PdNb2 (P4/nmm)
functional: HSE06
enthalpy of formation: -0.30 eV/atom

ordered MgS0.8Se0.2 (I4/mmm)
functional: BEEF-vdW
remark: doubtful
electron band mass: 0.35 m0